Computed values

orthorhombic Nd$_2$(OH)$_6$·3H$_2$O (space group Pmn2$_1$) was studied in r2SCAN+rVV10, where its crystal density equals 3.59 g/cm³ and its formation energy with respect to competing phases equals 52 meV per atom.
Within DFT (PBE), ilmenite-type MnNiO$_3$ (space group R-3) is found to have a crystal density of 5.68 g/cm³, a formation energy with respect to competing phases of -5 meV per atom and an atomization energy per atom of 4.95 eV/atom.